Computed values

AlN(10-10) (clean surface), Mg atom (bonded to 4 C, and to 2 N and Al of the surface) of intact adsorbed MgCp2, coverage 1.08 per nm²
functional: r2SCAN on r2SCAN+rVV10 geometries
remark: partly dissociated, with a bond stretched by over 18%
ground-state q_Bader(Mg): 1.65 e
final-state partial charge on Mg from Bader analysis, including the charge of the core hole: 2.10 e
Bader electrons gained by the adsorbate upon core-hole creation (overestimates the charge transfer): 0.30

formation of the SnCl⁺/F⁻ ion pair in electron collisions with free SnFCl molecules
functional: ωB97M-V//ωB97X-D3(BJ)
remark: not checked against measurements
0 K thermochemical threshold energy: 8.89 eV

4H-SiC [P63mc], As on C's site, 4H polytype, hexagonal (h) C site, charge +1, no free-carrier scattering, averaged over directions
functional: PBEsol (partly with r2SCAN force constants) + T-matrix and Boltzmann transport
remark: the same calculation in r2SCAN missed its lab check on dopants that give free carriers; the defect's scattering is probably a little low; rough, as it's largely extrapolated to long waves
κ_lat(300 K) at a defect concentration of 1×10²¹ cm⁻³: 68.3 W m⁻¹ K⁻¹

tetragonal Zr₂Si [I4/mcm], vacancy on the zirconium sublattice
functional: RPBE + transition-state theory with r2SCAN vibrations
remark: the same calculation in r2SCAN missed its lab check on diffusion in compounds
log10 of the defect diffusion coefficient along the c axis in cm²/s at 300 °C: -15.5

gas-phase dissociation SnPhCl3 → SnCl3 + Ph
functional: PBE0-D3(BJ)//ωB97X-D3(BJ)
remark: not checked against measurements
BDE at 0 K: 3.15 eV

amorphous InGaZnO4 (cooled at 3 K/ps), O atom (neighbours Ga at 1.81 Å (which has 4 O), Ga at 1.85 Å (4 O), Zn at 1.95 Å (4 O)), defect-free, quenched sample 4
functional: HSE06 ΔSCF on r2SCAN geometries
remark: not checked against measurements; a learned potential made the glass
O 1s chemical shift in binding energy, referenced to the average of all O sites in the defect-free film: -0.12 eV

amorphous In₂O₃, In atom (bonded to 4 O and 1 H; to 5 O without the defect; 1.60 Å from the defect) at an O vacancy holding one H (charge +1; as H on metal; the missing O was bonded to 3 In; nearest metals In at 1.6 Å, In at 2.2 Å, In at 2.4 Å, In at 3.1 Å and In at 3.8 Å)
functional: r²SCAN
remark: such values missed their lab check, which had only other elements; a learned potential made the glass; includes a lasting rearrangement of the glass
indium-115 quadrupolar coupling C_Q: 220 MHz
asymmetry parameter η of the electric field gradient tensor: 0.80

Al(111)/w-Al₀.₆₇Sc₀.₃₃N(0001)/Al(111) capacitor in short circuit, 8 cation planes thick, ordered alloy with zigzag chains of the rarer cation, fcc Al strained to fit the film, abrupt single-domain model, with 1/3 F added for each outermost cation at its top interface, polarized toward the top interface
functional: RPBE on r2SCAN+rVV10 geometries
remark: the same calculation in HSE06 missed its lab check; an electrode reconstructed
EC − EF at the interface that the polarisation points away from: 0.66 eV
electron Schottky barrier height with polarization pointing toward the interface: 0.59 eV
hole injection barrier at the electrode from which the polarization points away: 2.21 eV
hole barrier Φh at the interface with positive bound polarization charge: 2.27 eV